Simulation summary

Compound & Symmetry & Method & Excess of the least direct gap over the band gap by HSE06 with spin-orbit coupling [eV] & Narrowing of HSE06's band gap by spin-orbit coupling [eV] \\
\hline
trigonal TeS & P3$_{1}$21 & HSE06 with spin-orbit coupling & 0.33 & 0.03 \\
rhombohedral AlSbTe$_{3}$ & R3m & HSE06 with spin-orbit coupling & 0.36 & 0.15 \\
BaAg2SiSe4 & P3121 & HSE06 with spin-orbit coupling & 0.20 & 0.01 \\
NiHf3S6 & P21/m & HSE06 with spin-orbit coupling & 0.11 & 0.00 \\